compound & space group & case & method & remark & result \\
\hline
AsTeSe$_2$ & P1 & - & r2SCAN+rVV10, harmonic & relaxed again to an a axis 9% shorter than its try's & r2SCAN wavenumber of the lowest Γ-point optical phonon (negative when imaginary) 32 1/cm; highest Γ-point phonon frequency without LO-TO splitting (r2SCAN) 270 1/cm; lowest cell-doubling phonon frequency (r2SCAN, negative if imaginary) -13 1/cm; r2SCAN most negative phonon frequency (0 if no imaginary modes) -13 1/cm; highest phonon frequency calculated with r2SCAN 273 1/cm \\
Ag$_2$CdSnSe$_2$S$_2$ & C2 & - & r2SCAN, harmonic & - & r2SCAN wavenumber of the lowest Γ-point optical phonon (negative when imaginary) 30 1/cm; highest Γ-point phonon frequency without LO-TO splitting (r2SCAN) 325 1/cm; lowest cell-doubling phonon frequency (r2SCAN, negative if imaginary) 20 1/cm; r2SCAN most negative phonon frequency (0 if no imaginary modes) 0 1/cm; highest phonon frequency calculated with r2SCAN 342 1/cm; r²SCAN mean phonon frequency 142 1/cm \\
LiAg3O2 & Ibam & element: Ag & r2SCAN, harmonic & - & r2SCAN wavenumber of the lowest Γ-point optical phonon (negative when imaginary) 47 1/cm; highest Γ-point phonon frequency without LO-TO splitting (r2SCAN) 472 1/cm; lowest cell-doubling phonon frequency (r2SCAN, negative if imaginary) 36 1/cm; r2SCAN most negative phonon frequency (0 if no imaginary modes) 0 1/cm; highest phonon frequency calculated with r2SCAN 533 1/cm; r²SCAN mean phonon frequency 241 1/cm \\
HgAsF$_4$ & P$\bar{1}$ & - & r2SCAN+rVV10, harmonic & - & r2SCAN wavenumber of the lowest Γ-point optical phonon (negative when imaginary) 41 1/cm; highest Γ-point phonon frequency without LO-TO splitting (r2SCAN) 645 1/cm; lowest cell-doubling phonon frequency (r2SCAN, negative if imaginary) 14 1/cm; r2SCAN most negative phonon frequency (0 if no imaginary modes) 0 1/cm; highest phonon frequency calculated with r2SCAN 677 1/cm; r²SCAN mean phonon frequency 239 1/cm \\
InSn$_2$BrCl$_4$ & I4/mcm & - & r2SCAN, harmonic & - & r2SCAN wavenumber of the lowest Γ-point optical phonon (negative when imaginary) -20 1/cm; highest Γ-point phonon frequency without LO-TO splitting (r2SCAN) 260 1/cm; lowest cell-doubling phonon frequency (r2SCAN, negative if imaginary) -21 1/cm; r2SCAN most negative phonon frequency (0 if no imaginary modes) -21 1/cm; highest phonon frequency calculated with r2SCAN 264 1/cm \\
Nd$_3$GdAl$_4$O$_{12}$ & Pm & - & harmonic phonons (r2SCAN, with PBEsol's Born charges) & - & r2SCAN wavenumber of the lowest Γ-point optical phonon (negative when imaginary) 61 1/cm; highest Γ-point phonon frequency without LO-TO splitting (r2SCAN) 767 1/cm; lowest cell-doubling phonon frequency (r2SCAN, negative if imaginary) 52 1/cm; r2SCAN most negative phonon frequency (0 if no imaginary modes) 0 1/cm; highest phonon frequency calculated with r2SCAN 767 1/cm; r²SCAN mean phonon frequency 388 1/cm \\
ScNi$_4$Zn$_8$ & I4/mmm & element: Sc & r2SCAN, harmonic & - & r2SCAN wavenumber of the lowest Γ-point optical phonon (negative when imaginary) 63 1/cm; highest Γ-point phonon frequency without LO-TO splitting (r2SCAN) 307 1/cm; lowest cell-doubling phonon frequency (r2SCAN, negative if imaginary) 59 1/cm; r2SCAN most negative phonon frequency (0 if no imaginary modes) 0 1/cm; highest phonon frequency calculated with r2SCAN 327 1/cm; r²SCAN mean phonon frequency 164 1/cm \\
Ni3Si4 & R-3m & element: Ni & r2SCAN, harmonic & - & r2SCAN wavenumber of the lowest Γ-point optical phonon (negative when imaginary) 133 1/cm; highest Γ-point phonon frequency without LO-TO splitting (r2SCAN) 397 1/cm; lowest cell-doubling phonon frequency (r2SCAN, negative if imaginary) 81 1/cm; r2SCAN most negative phonon frequency (0 if no imaginary modes) 0 1/cm; highest phonon frequency calculated with r2SCAN 428 1/cm; r²SCAN mean phonon frequency 259 1/cm \\
CsLi2BS3 & Pnma & - & r2SCAN+rVV10, harmonic & - & r2SCAN wavenumber of the lowest Γ-point optical phonon (negative when imaginary) 34 1/cm; highest Γ-point phonon frequency without LO-TO splitting (r2SCAN) 878 1/cm; lowest cell-doubling phonon frequency (r2SCAN, negative if imaginary) 30 1/cm; r2SCAN most negative phonon frequency (0 if no imaginary modes) 0 1/cm; highest phonon frequency calculated with r2SCAN 902 1/cm; r²SCAN mean phonon frequency 294 1/cm \\
Er$_2$O$_2$Te & I4/mmm & - & r2SCAN, harmonic & - & r2SCAN wavenumber of the lowest Γ-point optical phonon (negative when imaginary) 61 1/cm; highest Γ-point phonon frequency without LO-TO splitting (r2SCAN) 541 1/cm; lowest cell-doubling phonon frequency (r2SCAN, negative if imaginary) -47 1/cm; r2SCAN most negative phonon frequency (0 if no imaginary modes) -47 1/cm; highest phonon frequency calculated with r2SCAN 615 1/cm \\
Bi$_2$S$_3$ (bismuth sulfide) & R$\bar{3}$m & - & r2SCAN+rVV10, harmonic & - & r2SCAN wavenumber of the lowest Γ-point optical phonon (negative when imaginary) 41 1/cm; highest Γ-point phonon frequency without LO-TO splitting (r2SCAN) 269 1/cm; lowest cell-doubling phonon frequency (r2SCAN, negative if imaginary) 17 1/cm; r2SCAN most negative phonon frequency (0 if no imaginary modes) 0 1/cm; highest phonon frequency calculated with r2SCAN 270 1/cm; r²SCAN mean phonon frequency 149 1/cm \\
Lu$_3$ScO$_6$ & R$\bar{3}$ & - & r2SCAN, harmonic & - & r2SCAN wavenumber of the lowest Γ-point optical phonon (negative when imaginary) 86 1/cm; highest Γ-point phonon frequency without LO-TO splitting (r2SCAN) 659 1/cm; lowest cell-doubling phonon frequency (r2SCAN, negative if imaginary) 64 1/cm; r2SCAN most negative phonon frequency (0 if no imaginary modes) 0 1/cm; highest phonon frequency calculated with r2SCAN 671 1/cm; r²SCAN mean phonon frequency 329 1/cm \\
TbTe & Fm-3m & element: Te & r2SCAN+rVV10, harmonic & - & r2SCAN wavenumber of the lowest Γ-point optical phonon (negative when imaginary) 154 1/cm; highest Γ-point phonon frequency without LO-TO splitting (r2SCAN) 154 1/cm; lowest cell-doubling phonon frequency (r2SCAN, negative if imaginary) 13 1/cm; r2SCAN most negative phonon frequency (0 if no imaginary modes) 0 1/cm; highest phonon frequency calculated with r2SCAN 156 1/cm; r²SCAN mean phonon frequency 99 1/cm \\
Sr$_2$Ag$_2$NiO$_2$Se$_2$ & I4/mmm & - & harmonic phonons (r2SCAN, with PBEsol+U's Born charges) & - & r2SCAN wavenumber of the lowest Γ-point optical phonon (negative when imaginary) 23 1/cm; highest Γ-point phonon frequency without LO-TO splitting (r2SCAN) 445 1/cm; lowest cell-doubling phonon frequency (r2SCAN, negative if imaginary) 24 1/cm; r2SCAN most negative phonon frequency (0 if no imaginary modes) -16 1/cm; highest phonon frequency calculated with r2SCAN 525 1/cm \\
Hf$_2$NbAl & P4/mmm & - & r2SCAN, harmonic & - & r2SCAN wavenumber of the lowest Γ-point optical phonon (negative when imaginary) 104 1/cm; highest Γ-point phonon frequency without LO-TO splitting (r2SCAN) 260 1/cm; lowest cell-doubling phonon frequency (r2SCAN, negative if imaginary) 55 1/cm; r2SCAN most negative phonon frequency (0 if no imaginary modes) 0 1/cm; highest phonon frequency calculated with r2SCAN 282 1/cm; r²SCAN mean phonon frequency 152 1/cm \\
TbAgOSe & P4/nmm & element: Ag & r2SCAN, harmonic & - & r2SCAN wavenumber of the lowest Γ-point optical phonon (negative when imaginary) 29 1/cm; highest Γ-point phonon frequency without LO-TO splitting (r2SCAN) 508 1/cm; lowest cell-doubling phonon frequency (r2SCAN, negative if imaginary) -25 1/cm; r2SCAN most negative phonon frequency (0 if no imaginary modes) -25 1/cm; highest phonon frequency calculated with r2SCAN 582 1/cm \\
KI$_3$ (potassium triiodide) & Pnma & element: K & r2SCAN, harmonic & - & r2SCAN wavenumber of the lowest Γ-point optical phonon (negative when imaginary) 28 1/cm; highest Γ-point phonon frequency without LO-TO splitting (r2SCAN) 157 1/cm; lowest cell-doubling phonon frequency (r2SCAN, negative if imaginary) 13 1/cm; r2SCAN most negative phonon frequency (0 if no imaginary modes) 0 1/cm; highest phonon frequency calculated with r2SCAN 166 1/cm; r²SCAN mean phonon frequency 66 1/cm \\
LiGdCuTe$_4$ & Pmm2 & - & r2SCAN+rVV10, harmonic & - & r2SCAN wavenumber of the lowest Γ-point optical phonon (negative when imaginary) 28 1/cm; highest Γ-point phonon frequency without LO-TO splitting (r2SCAN) 483 1/cm; lowest cell-doubling phonon frequency (r2SCAN, negative if imaginary) 12 1/cm; r2SCAN most negative phonon frequency (0 if no imaginary modes) 0 1/cm; highest phonon frequency calculated with r2SCAN 485 1/cm; r²SCAN mean phonon frequency 127 1/cm \\
Y$_2$Ru$_3$Ge$_5$ & Ibam & element: Y & r2SCAN, harmonic & - & r2SCAN wavenumber of the lowest Γ-point optical phonon (negative when imaginary) -47 1/cm; highest Γ-point phonon frequency without LO-TO splitting (r2SCAN) 301 1/cm; lowest cell-doubling phonon frequency (r2SCAN, negative if imaginary) 55 1/cm; r2SCAN most negative phonon frequency (0 if no imaginary modes) -47 1/cm; highest phonon frequency calculated with r2SCAN 304 1/cm \\
ScGaO$_3$ & C2/m & - & r2SCAN, harmonic & - & r2SCAN wavenumber of the lowest Γ-point optical phonon (negative when imaginary) 95 1/cm; highest Γ-point phonon frequency without LO-TO splitting (r2SCAN) 742 1/cm; lowest cell-doubling phonon frequency (r2SCAN, negative if imaginary) 67 1/cm; r2SCAN most negative phonon frequency (0 if no imaginary modes) 0 1/cm; highest phonon frequency calculated with r2SCAN 799 1/cm; r²SCAN mean phonon frequency 384 1/cm \\
LaInS$_3$ & Pnma & element: In & r2SCAN+rVV10, harmonic & - & r2SCAN wavenumber of the lowest Γ-point optical phonon (negative when imaginary) 58 1/cm; highest Γ-point phonon frequency without LO-TO splitting (r2SCAN) 326 1/cm; lowest cell-doubling phonon frequency (r2SCAN, negative if imaginary) 33 1/cm; r2SCAN most negative phonon frequency (0 if no imaginary modes) 0 1/cm; highest phonon frequency calculated with r2SCAN 328 1/cm; r²SCAN mean phonon frequency 181 1/cm \\
Na2PtSe2 & Cmc21 & - & r2SCAN+rVV10, harmonic & - & r2SCAN wavenumber of the lowest Γ-point optical phonon (negative when imaginary) 24 1/cm; highest Γ-point phonon frequency without LO-TO splitting (r2SCAN) 234 1/cm; lowest cell-doubling phonon frequency (r2SCAN, negative if imaginary) 17 1/cm; r2SCAN most negative phonon frequency (0 if no imaginary modes) 0 1/cm; highest phonon frequency calculated with r2SCAN 241 1/cm; r²SCAN mean phonon frequency 143 1/cm \\
MgNiGe & Pnma & - & r2SCAN, harmonic & - & r2SCAN wavenumber of the lowest Γ-point optical phonon (negative when imaginary) 86 1/cm; highest Γ-point phonon frequency without LO-TO splitting (r2SCAN) 285 1/cm; lowest cell-doubling phonon frequency (r2SCAN, negative if imaginary) 56 1/cm; r2SCAN most negative phonon frequency (0 if no imaginary modes) 0 1/cm; highest phonon frequency calculated with r2SCAN 305 1/cm; r²SCAN mean phonon frequency 187 1/cm \\
Sc$_4$SiTe$_3$ & P6$_3$/mmc & element: Te & r2SCAN+rVV10, harmonic & - & r2SCAN wavenumber of the lowest Γ-point optical phonon (negative when imaginary) 39 1/cm; highest Γ-point phonon frequency without LO-TO splitting (r2SCAN) 315 1/cm; lowest cell-doubling phonon frequency (r2SCAN, negative if imaginary) 22 1/cm; r2SCAN most negative phonon frequency (0 if no imaginary modes) 0 1/cm; highest phonon frequency calculated with r2SCAN 333 1/cm; r²SCAN mean phonon frequency 170 1/cm \\
Cs2NiCl5 & P4/mmm & - & harmonic phonons (r2SCAN, with PBEsol+U's Born charges) & - & r2SCAN wavenumber of the lowest Γ-point optical phonon (negative when imaginary) 51 1/cm; highest Γ-point phonon frequency without LO-TO splitting (r2SCAN) 342 1/cm; lowest cell-doubling phonon frequency (r2SCAN, negative if imaginary) 12 1/cm; r2SCAN most negative phonon frequency (0 if no imaginary modes) 0 1/cm; highest phonon frequency calculated with r2SCAN 352 1/cm; r²SCAN mean phonon frequency 142 1/cm \\
LaNi$_2$Al$_3$ & Cmcm & element: Ni & r2SCAN, harmonic & - & r2SCAN wavenumber of the lowest Γ-point optical phonon (negative when imaginary) 94 1/cm; highest Γ-point phonon frequency without LO-TO splitting (r2SCAN) 420 1/cm; lowest cell-doubling phonon frequency (r2SCAN, negative if imaginary) 67 1/cm; r2SCAN most negative phonon frequency (0 if no imaginary modes) 0 1/cm; highest phonon frequency calculated with r2SCAN 420 1/cm; r²SCAN mean phonon frequency 224 1/cm \\
VSbO5 & Cc & - & r2SCAN, harmonic & - & r2SCAN wavenumber of the lowest Γ-point optical phonon (negative when imaginary) 50 1/cm; highest Γ-point phonon frequency without LO-TO splitting (r2SCAN) 1070 1/cm; lowest cell-doubling phonon frequency (r2SCAN, negative if imaginary) 18 1/cm; r2SCAN most negative phonon frequency (0 if no imaginary modes) 0 1/cm; highest phonon frequency calculated with r2SCAN 1073 1/cm; r²SCAN mean phonon frequency 395 1/cm \\
La$_2$BiN & P4/nmm & - & r2SCAN, harmonic & - & r2SCAN wavenumber of the lowest Γ-point optical phonon (negative when imaginary) -5 1/cm; highest Γ-point phonon frequency without LO-TO splitting (r2SCAN) 474 1/cm; lowest cell-doubling phonon frequency (r2SCAN, negative if imaginary) -34 1/cm; r2SCAN most negative phonon frequency (0 if no imaginary modes) -34 1/cm; highest phonon frequency calculated with r2SCAN 523 1/cm \\
ScAl3N4 & Cm & - & r2SCAN, harmonic & - & r2SCAN wavenumber of the lowest Γ-point optical phonon (negative when imaginary) 202 1/cm; highest Γ-point phonon frequency without LO-TO splitting (r2SCAN) 751 1/cm; lowest cell-doubling phonon frequency (r2SCAN, negative if imaginary) 127 1/cm; r2SCAN most negative phonon frequency (0 if no imaginary modes) 0 1/cm; highest phonon frequency calculated with r2SCAN 869 1/cm; r²SCAN mean phonon frequency 484 1/cm \\
GaAl$_2$N$_3$ & Cm & - & r2SCAN, harmonic & - & r2SCAN wavenumber of the lowest Γ-point optical phonon (negative when imaginary) 164 1/cm; highest Γ-point phonon frequency without LO-TO splitting (r2SCAN) 792 1/cm; lowest cell-doubling phonon frequency (r2SCAN, negative if imaginary) 106 1/cm; r2SCAN most negative phonon frequency (0 if no imaginary modes) 0 1/cm; highest phonon frequency calculated with r2SCAN 871 1/cm; r²SCAN mean phonon frequency 494 1/cm \\
Li$_2$Ni$_3$F$_8$ & C2/m & - & harmonic phonons (r2SCAN, with PBEsol+U's Born charges) & - & r2SCAN wavenumber of the lowest Γ-point optical phonon (negative when imaginary) 113 1/cm; highest Γ-point phonon frequency without LO-TO splitting (r2SCAN) 465 1/cm; lowest cell-doubling phonon frequency (r2SCAN, negative if imaginary) 42 1/cm; r2SCAN most negative phonon frequency (0 if no imaginary modes) 0 1/cm; highest phonon frequency calculated with r2SCAN 576 1/cm; r²SCAN mean phonon frequency 304 1/cm \\
CoPt$_3$O$_6$ & Cmmm & - & harmonic phonons (r2SCAN, with PBEsol+U's Born charges) & - & r2SCAN wavenumber of the lowest Γ-point optical phonon (negative when imaginary) 105 1/cm; highest Γ-point phonon frequency without LO-TO splitting (r2SCAN) 738 1/cm; lowest cell-doubling phonon frequency (r2SCAN, negative if imaginary) 50 1/cm; r2SCAN most negative phonon frequency (0 if no imaginary modes) 0 1/cm; highest phonon frequency calculated with r2SCAN 777 1/cm; r²SCAN mean phonon frequency 393 1/cm \\